Calculated properties

compound; symmetry; system; functional; remark; maximum zone-center phonon frequency (no LO-TO splitting) [cm^-1]
cubic La₄O; Pm3̄m, cubic; -; HISS; without LO-TO splitting; 232
monoclinic ordered ZnS₀.₄Se₀.₂Te₀.₄; Cm, monoclinic; +2% biaxial strain in the (001) plane, other dimensions held; r2SCAN; without LO-TO splitting; 294